Simulation summary

r2SCAN+rVV10 gives a t-HfO2 (112) slab in vacuum (P42/nmc, 8 cation layers) (top and bottom surfaces each with 1 × (3 O removed, 2 N put in their place) per 36 Å² in-plane cell, indices in the 3.6 × 3.6 × 5.2 Å basis) (remark: not checked against measurements; it may have no barrier to the lower form; only metastable) an average bond length d_avg in cation layer 1 from the surface (mean of both sides of the slab) of 2.058 angstrom, an average bond length d_avg in cation layer 2 from the surface (mean of both sides of the slab) of 2.146 angstrom, an average bond length d_avg in cation layer 3 from the surface (mean of both sides of the slab) of 2.157 angstrom and an average bond length d_avg in cation layer 4 from the surface (mean of both sides of the slab) of 2.113 angstrom. PBEsol on HSE06 geometries gives a S–Al defect pair (S_O–Al_Si) in quartz (SiO2) (space group P3221, no. 154) (charge 0, spin 1/2, about C1 symmetry, nucleus: S with 1 Si at 2.12 Å and 1 Al at 2.33 Å, part of the defect and with the most spin) (remark: the isotropic part lacks core polarization) an A_iso(³³S) of 18.7 MHz and a ³³S axial hyperfine coupling constant b (where A∥ = a + 2b) of 73.4 MHz.